Nb1 S2 Se2 Ta1 (space group Pm), 2 + 2 superlattice by r2SCAN+D3(BJ) → average nearest-neighbor distance around Ta (CN = 6) 2.528 Å, average nearest-neighbor distance around Nb (CN = 6) 2.535 Å
lanthanum tantalum niobium oxide (La₂TaNbO₈) (space group Cm), 1 + 1 superlattice by r²SCAN → average nearest-neighbor distance around Ta (CN = 6) 1.992 Å, average nearest-neighbor distance around Nb (CN = 6) 1.992 Å
BiTaO4 (space group P2/c) by r²SCAN → average nearest-neighbor distance around Ta (CN = 6) 2.012 Å